| Formula | Space group | Theory | Heat of formation [eV/atom] |
|---|---|---|---|
| KNa₈O₃S₉V₃ | Cc, no. 9 | PBEsol | -1.37 |
| Li₂Rh₂SbTlZr₂ | P4̄m2, no. 115 | r2SCAN | -0.69 |